According to PBE0-D3(BJ)//ωB97X-D3(BJ), the reactant complex of the gas-phase abstraction Ni(tmeda)Cl2 + CH3 → Ni(CH3N(CH3)CH2CHN(CH3)CH3)Cl2 + CH4 (doublet; tmeda: tetramethylethylenediamine) (remark: not checked against measurements; spin-contaminated) has an enthalpy at 298 K relative to the separated reactants of 15.2 kJ/mol.
At the PBE0-D3(BJ)//ωB97X-D3(BJ) level, the NbI₅···HCOOH precursor complex on the gas-phase protolysis pathway to Nb(HCOO)I₄ + HI (total electron spin 0) (remark: not checked against measurements) shows an enthalpy at 298 K relative to the separated reactants of -60.4 kJ/mol.
At the PW6B95-D3(BJ)//ωB97X-D3(BJ) level, the MoOCl₄···H₂O₂ precursor complex on the gas-phase protolysis pathway to MoO(OOH)Cl₃ + HCl (total electron spin 0) (remark: not checked against measurements) shows an enthalpy at 298 K relative to the separated reactants of -50.9 kJ/mol.
According to r2SCAN-D4//ωB97X-D3(BJ), the reactant complex of the gas-phase reaction Al(CH3CH(CH3)O)(CH3)2 + SiH(NH2)3 → AlH(CH3CH(CH3)O)(CH3) + Si(CH3)(NH2)3 (singlet; second reactant: a molecular model of a hydride on nitride; surface modeled: silicon nitride) (remark: not checked against measurements) has an enthalpy at 298 K relative to the separated reactants of -111.4 kJ/mol.